DFT results

According to r2SCAN+rVV10, wurtzite CdS (P63mc) has a formation energy from the elements of -0.79 eV per atom. Experimentally, CdS (P63mc) has a formation enthalpy of -144 kJ/mol (298 K). At the Boltzmann equation in r2SCAN+rVV10 level, CrAsSe₃ (C2/m) shows a Wigner coherence term as a fraction of the total lattice thermal conductivity at 300 K (r2SCAN, Boltzmann transport) of 2.98 % and a mode-averaged phonon linewidth normalized by frequency at 300 K in r2SCAN with van der Waals corrections of 1.2 %. At the r2SCAN meta-GGA level, benitoite-type BaSi₄O₉ shows a G of 82 GPa and a tensile modulus of 207 GPa. At the r2SCAN meta-GGA level, TlFe2Cl6 (P-31m) (remark: the magnetic order is undecided) shows a maximum on-site magnetic moment of 3.80 μB and a magnetization of 0.00 T. According to the bands' velocities (r2SCAN, with PBEsol's spin-orbit correction), Ti3W2MoB4 (Amm2) has a r2SCAN plasma energy including any spin-orbit correction of 3.86 eV. At the r2SCAN meta-GGA level, BaMn3O6 (C2/m) shows a volume of 11.5 Å³/atom. According to HSE06 hybrid DFT, ZnAlSbTe (Pmc2₁) has a computed energy gap of 2.04 eV. According to r2SCAN meta-GGA, La3Au3Sb4 (I-43d) has a phonon thermal conductivity κph in the direction where it is highest, from the Boltzmann equation with r2SCAN at 300 K of 1.51 W/mK. At the r2SCAN meta-GGA level, Bi₄As₂Se₃(0001) surface (P3̄m1) shows a valence band maximum below the vacuum level of 5.86 eV. According to r2SCAN+rVV10, K₂Sb₃Te₆ (C2/m) has a spin polarization P of the electric current (P < 0 for minority spin) of 0.00 %, a root-mean-square Fermi speed ⟨v_F²⟩^(1/2) of 3.66 10⁵ m/s, a minimum directional plasma frequency of 0.54 eV, a resistivity–mean free path product of 48.0 10⁻¹⁶ Ω m², a product of bulk resistivity and mean free path along the most favourable axis of 32.4 10⁻¹⁶ Ω m² and a ρ0λ along the worst transport axis of 729.0 10⁻¹⁶ Ω m². According to r2SCAN meta-GGA, Ruddlesden-Popper Sr3Cr2O7 (I4/mmm) has a net magnetization of 0.00 μB/atom. According to Boltzmann equation in PET-MAD, on a structure that the potential relaxed and DFT didn't, Ga4TiO8 (C2/m) (temperature: 300, grain: 20) has a coherence (tunnelling) conductivity normalised to total κL at 300 K (BTE, MLIP force constants) of 7.81 %, a four-phonon scattering fraction for heat-carrying phonons at 300 K (BTE, MLIP) of 9.5 %, a cutoff MFP giving half of the total lattice thermal conductivity at 300 K by the BTE with a machine-learned force field of 19.2 nm, a κL along a at 300 K (MLIP, BTE) of 3.88 W/mK, a b-axis lattice thermal conductivity at 300 K (machine-learned interatomic potential, phonon BTE) of 13.54 W/mK and a κL along c at 300 K (MLIP-BTE) of 4.83 W/mK. According to r2SCAN meta-GGA, Sc₂CuAl₃ (R3̄m) has a volume of 17.0 Å³/atom. At the r2SCAN meta-GGA level, the (001) surface of HfZrSb (P4/nmm) shows a surface formation energy of 1.55 J/m². At the HSE06 hybrid DFT level, Rb₂HgSnTe₄ (I4̄2m) shows a computed energy gap of 1.41 eV. According to r2SCAN+rVV10, for the best-conducting or the mean polarisation, Mn3Pd7 (C2/m) (remark: above a zero of ε1 at 1.80 eV that is too damped to count) has a lowest plasmon energy for the most conductive or the average polarisation of 8.13 eV.